Within HSE06 on r2SCAN geometries, an In atom (bonded to 6 O; 3.81 Å from the defect) at an O vacancy holding one H (charge -1; as H on metal; the missing O was bonded to 2 In and 2 Zn; nearest metals Zn at 1.5 Å, In at 2.1 Å, In at 2.2 Å, Zn at 2.4 Å and In at 3.4 Å) in amorphous oxide with a metal composition of In:Ga:Zn = 2:1:1 (remark: such values missed their lab check, which had only other elements; a learned potential made the glass; it may ionize in a larger cell; metals trap two of the electrons, and in HSE06 such forms are almost never as stable as charge +1) is found to have an indium-115 quadrupolar coupling C_Q of -98 MHz.

A C atom (in C9H17HfN2O3; bonded to H, 2 C and Hf; one of 5 alike) of the adsorbed product of the step O-Hf(C5H5)(NMe2)2* + O3 → O-Hf(C5H5)(NMe2)(NMeCH2-OOOH)* (earlier: HfCp(NMe2)3 binds at O-H and loses NMe2 as HNMe2) on monoclinic HfO₂(1̄11) hydroxylated to 2.3 bridged and 2.3 terminal OH groups/nm² (surface concentration Γ = 0.76 nm⁻²) was studied in r2SCAN on r2SCAN+rVV10 geometries (remark: the product may have lower forms), where its ground-state q_Bader(C) equals -0.20 e, its Q_Bader of C (final state, incl. core-hole charge) equals -1.28 e, its adsorbate's uptake of Bader electrons in response to core ionisation (overstates the charge transfer) equals 0.19 and its highest minus lowest initial-state C 1s core-level shift (CLS) among like atoms equals 0.15 eV.

iPrCpH adsorbed on α-cristobalite SiO2(101) with 4.9 single silanols per nm² (undissociated, 0.61 molecules/nm²) was studied in r2SCAN+rVV10, where its slab deformation energy equals 0.14 eV, its distortion energy of the adsorbate, E_dist,ads equals 0.01 eV, its interaction energy of adsorbate and substrate frozen in their adsorbed geometries equals -0.93 eV and its E_ads,nl (nonlocal dispersion part of the adsorption energy) equals -0.37 eV.

Within r²SCAN, a Ga atom (neighbours O at 1.81, 1.81 and 1.85 Å; H at 1.65 Å; nearest metal In at 2.95 Å; 1.65 Å from the defect) at an O vacancy holding one H (charge -1; as H on metal; the missing O was bonded to 2 In and 1 Ga; nearest metals Ga at 1.9 Å, In at 2.0 Å, In at 3.1 Å, Zn at 3.1 Å and In at 3.8 Å) in low-density amorphous InGaZnO₄ (4.75 g/cm³) (remark: not checked against measurements; a learned potential made the glass; it may ionize in a larger cell; metals trap two of the electrons, and in HSE06 such forms are almost never as stable as charge +1; without the cell's charged background, about 0.2 eV higher per unit of positive charge; with the core hole its sign may differ) is found to have a Ga 1s binding energy shift in the initial-state approximation, relative to the Ga mean in the pristine film of 0.41 eV and an initial-state ΔBE(Ga 1s) vs. the same atom without the defect of 0.65 eV.